Calculated properties

formula & space group & method & result & observed \\
\hline
Hf2NbFe & P3m1 & r²SCAN & calculated density 11.52 g/cm3; energy relative to competing phases 46 meV/atom; cohesive energy 6.01 eV atom⁻¹; DOS at the Fermi level 0.74 per eV per atom & - \\
Cs2PbZnO4 & I-4 & HSE06 & theoretical band gap E_g 2.39 eV & - \\
NiBeSi & P-62m & r²SCAN & calculated density 5.16 g/cm3; cohesive energy 4.53 eV atom⁻¹; DOS at the Fermi level 0.163 per eV per atom & - \\
FeRhO3 & R3c & r2SCAN+U & shear modulus 83 GPa; Young modulus 223 GPa & - \\
Pb₂Ni₂O₇ & Fd3̄m & r²SCAN & calculated density 8.87 g/cm3; energy relative to competing phases 69 meV/atom; cohesive energy 4.11 eV atom⁻¹; DOS at the Fermi level 0.19 per eV per atom & - \\
TiW2O6 & P-1 & r2SCAN+U & formation energy per atom -2.40 eV atom⁻¹ & - \\
AlO(NO₃) & Pbca & r2SCAN+rVV10 & calculated density 2.76 g/cm3; energy relative to competing phases 9 meV/atom; cohesive energy 4.84 eV atom⁻¹ & - \\
KCu2Cl4F & P21/c & r2SCAN+rVV10 & maximum magnetic moment on an individual atom 0.63 μB; magnetisation μ_0M 0.00 T; energy by which FM order is favored over the best competing order -4 meV per magnetic atom & - \\
ScNi₂B & Pnma & r²SCAN & average volume per atom 11.2 Å^3/atom & - \\
Fe₈NiRh₇ & Pm3̄m & r²SCAN & formation energy per atom -0.19 eV atom⁻¹ & - \\
Sr₂Cu₂O₃ & Fdd2 & r²SCAN & average volume per atom 15.9 Å^3/atom & - \\
alpha-anhydrous magnesium sulfate & - & r2SCAN+rVV10 & formation energy per atom -2.18 eV atom⁻¹ & formation enthalpy -1284.9 kJ/mol, or -2.2195 eV/atom (298 K) \\